{"formula": "Sn2GeZnO4", "sg": "Pm, #6", "xc": "rev-vdW-DF2", "remark": "doubtful: it includes the strain energy of another functional's geometry", "energy of mixing ΔE_mix (reference states: Sn3ZnO4 and Ge3ZnO4, both in space group Pmm2) [meV per atom]": 5.220}